Computed values

According to r2SCAN+rVV10, a free-standing (101) film of 5 cation layers cut from tetragonal (P42/nmc) Hf0.5Zr0.5O2 (indexed on a 3.6 × 3.6 × 5.2 Å cell, Hf and Zr in alternate planes, with 2 H2O taken up on each face per 45 Å² cell) (remark: not checked against measurements; it may have no barrier to the lower form; sensitive to the arrangement of H; only metastable; the k-mesh can miss a band edge) has an electron affinity from the bulk band edge for the surface with the higher vacuum level of 2.47 eV and an electron affinity from the bulk CBM at the surface with the lower vacuum level of 2.05 eV.

At the HSE06 on r2SCAN+rVV10 geometries level, a free-standing (101) film of 8 cation layers cut from polar orthorhombic (Pca21) HfO2 (polar axis c, with 1 × (F⁻ added on the positive face and O replaced by F on the negative face) per 36 Å² cell) (remark: not checked against measurements; the k-mesh can miss a band edge) shows a depth of the bulk conduction band minimum below the vacuum level of the positive polar face of 1.77 eV and a bulk-based EA of the negatively polarized surface of 2.35 eV.

According to one-shot HSE06 on r2SCAN+rVV10 orbitals and geometries, an isolated slab with 8 metal-atom layers built from bulk ferroelectric Pca21 ZrO2 in the (011) orientation (polar axis c, with 3 H2O taken up on each face per 38 Å² cell) (remark: not checked against measurements; sensitive to the arrangement of H; the k-mesh can miss a band edge) has a depth of the bulk conduction band minimum below the vacuum level of the positive polar face of 0.81 eV and a bulk-based EA of the negatively polarized surface of 2.86 eV.